KNbO₃ (Pm-3m), (110) biaxial strain, ε = -0.75% by SevenNet-0+D3(BJ) (machine-learned potential) -> elastic strain energy 1.573 meV per atom, average of the two in-plane principal stresses (tension taken as positive) -2.601 GPa
GeSi3 (P-4m2), +3.6% biaxial strain in the (100) plane, other dimensions held by Tersoff (force field) -> elastic strain energy 34.48 meV per atom, average of the two in-plane principal stresses (tension taken as positive) 6.875 GPa
Ge₃N₈Si₃ (C2), (001) biaxial strain, ε = -3% by MACE-MPA-0 (machine-learned potential) -> elastic strain energy 28.75 meV per atom, average of the two in-plane principal stresses (tension taken as positive) -14.91 GPa
HgMg2SeTe2 (P3m1), +2.4% biaxial strain in the (0001) plane, other dimensions held by PBE+D3(BJ) -> elastic strain energy 10.62 meV per atom, average of the two in-plane principal stresses (tension taken as positive) 2.138 GPa
O₂Si (Ima2), (001) biaxial strain, ε = +0.5% by PET-OMat-S (machine-learned potential) -> elastic strain energy 0.359 meV per atom, average of the two in-plane principal stresses (tension taken as positive) 0.601 GPa
N₇Sc₅Y₂ (R-3m), (0001) biaxial strain, ε = +2% by PET-MAD-S 1.6 (machine-learned potential) -> elastic strain energy 12.09 meV per atom, average of the two in-plane principal stresses (tension taken as positive) 7.653 GPa
GeNi₂Si₃Ti₂ (Pm), ε_[100] = +2%, uniaxial by MACE-MPA-0 (machine-learned potential) -> elastic strain energy 2.118 meV per atom, stress along the uniaxial loading direction (positive for tension) 2.470 GPa
IrPt₆Rh (P-6m2), (0001) biaxial strain, ε = -1.2% by SevenNet-0 (machine-learned potential) -> elastic strain energy 4.806 meV per atom, average of the two in-plane principal stresses (tension taken as positive) -4.317 GPa
K₄P₂Zn (R-3m), (0001) biaxial strain, ε = +1% by DFT-PBE -> elastic strain energy 0.374 meV per atom, average of the two in-plane principal stresses (tension taken as positive) 0.376 GPa
C₅Si₄Sn (Imm2), (001)-plane biaxial strain: +1%, cell clamped out of plane by GFN1-xTB (tight binding) -> elastic strain energy 3.228 meV per atom, average of the two in-plane principal stresses (tension taken as positive) 4.350 GPa
Cd₅HgS₆ (P3m1), +3.38% shear deformation between [0001] and [11-20] by Stillinger-Weber (force field) -> elastic strain energy 3.120 meV per atom, shear stress component 1.178 GPa
C₃Si₅ (Cm), +2.25% shear deformation between [001] and [010] by MEAM (force field) -> elastic strain energy 1.820 meV per atom, shear stress component 2.043 GPa
rock-salt SnTe, (001) biaxial strain, ε = -1% by DFT (LDA) -> elastic strain energy 2.899 meV per atom, average of the two in-plane principal stresses (tension taken as positive) -1.548 GPa
MoSe₄W, two-dimensional structure, uniaxial Δa/a_0 = +2.25% at fixed transverse dimensions, with a the shortest lattice vector by SevenNet-l3i5 (machine-learned potential) -> elastic strain energy 4.377 meV per atom, uniaxial stress as force per unit width (positive for tension) 1.914 N/m
Ni6MgAlC2 (P4/mmm), -1.5% biaxial strain in the (001) plane by PET-OMAD-S (machine-learned potential) -> elastic strain energy 6.268 meV per atom, average of the two in-plane principal stresses (tension taken as positive) -6.457 GPa
NbSiC2 (P3m1), -1.5% uniaxial strain along [1-100] by CHGNet 0.3.0 (machine-learned potential) -> elastic strain energy 0.031 meV per atom, stress along the uniaxial loading direction (positive for tension) -1.512 GPa
BaO₆Ru₂Sr (Imm2), (001)-plane biaxial strain: -2.4%, cell clamped out of plane by MACE-MPA-0 (machine-learned potential) -> elastic strain energy 18.02 meV per atom, average of the two in-plane principal stresses (tension taken as positive) -9.796 GPa
Ni2AlSb (P4mm), -3% biaxial strain in the (100) plane by DFT-PBE (remark: doubtful) -> elastic strain energy 11.27 meV per atom
Al₂GaN₃ (Cmc2₁), (001) biaxial strain, ε = -0.8% by DFT-PBEsol -> elastic strain energy 1.953 meV per atom, average of the two in-plane principal stresses (tension taken as positive) -3.672 GPa
As₂Ga₂In₂PSb (Pmm2), +1.6% strain along the [001] axis, no transverse cell relaxation by PBEsol+D3(BJ) -> elastic strain energy 1.605 meV per atom, stress along the uniaxial loading direction (positive for tension) 1.467 GPa
GeSi₅ (P3m1), (0001) biaxial strain, ε = +0.75% by MS2 -> elastic strain energy 1.655 meV per atom, average of the two in-plane principal stresses (tension taken as positive) 1.702 GPa
Al₄Cu₃Ni (Pmmm), +3.6% strain along the [100] axis, no transverse cell relaxation by DFT-PBEsol (remark: doubtful) -> elastic strain energy 8.539 meV per atom
hexagonal BaSe₃V (P6₃/mmc), (0001)-plane biaxial strain: +2%, cell clamped out of plane by PET-OMat-S (machine-learned potential) -> elastic strain energy 5.759 meV per atom, average of the two in-plane principal stresses (tension taken as positive) 1.700 GPa
CdTe, +1.5% shear deformation between [110] and [001] by Stillinger-Weber (force field) -> elastic strain energy 0.429 meV per atom, shear stress component 0.266 GPa
HfSSe (P3m1), +3% shear deformation between [1-100] and [11-20] by PET-MAD-S 1.6+D3(BJ) (machine-learned potential) -> elastic strain energy 3.443 meV per atom, shear stress component 1.544 GPa
MgO₂Zn (P3m1), (11-20)-plane biaxial strain: +3%, cell clamped out of plane by DFT-PBEsol -> elastic strain energy 17.55 meV per atom, average of the two in-plane principal stresses (tension taken as positive) 7.755 GPa
MoS₂Se₂W (P-6m2), (0001)-plane biaxial strain: -4.5%, cell clamped out of plane by GFN1-xTB (tight binding) -> elastic strain energy 49.83 meV per atom, average of the two in-plane principal stresses (tension taken as positive) -10.69 GPa
AlC₆Ta₈Ti (P-6m2), ε_[11-20] = -3%, uniaxial by PET-OMat-S (machine-learned potential) -> elastic strain energy 13.14 meV per atom, stress along the uniaxial loading direction (positive for tension) -11.12 GPa
In3GaAl2N6 (P3m1), -0.8% uniaxial strain along [11-20] by PET-OMat-S (machine-learned potential) -> elastic strain energy 0.501 meV per atom, stress along the uniaxial loading direction (positive for tension) -1.551 GPa
Ag₂NiSn (P4/nmm), (001) biaxial strain, ε = -3% by DFT-PBEsol (remark: doubtful) -> elastic strain energy 6.598 meV per atom
CNTi₂ (R-3m), ε_[1-100] = +1.5%, uniaxial by PET-MAD-S 1.6 (machine-learned potential) -> elastic strain energy 2.789 meV per atom, stress along the uniaxial loading direction (positive for tension) 6.114 GPa
HfSSnTe₃ (Pm), +4.5% shear deformation between [010] and [100] by PBE+D3(BJ) -> elastic strain energy 1.396 meV per atom, shear stress component 0.340 GPa